Simulation summary

At the r2SCAN meta-GGA level, a neutral Si vacancy (5-fold site) in Ca3Au8Si3 (P-1) (28-atom cell) shows a N(E) within ~0.4 eV of EF of 0.325 states/eV per atom.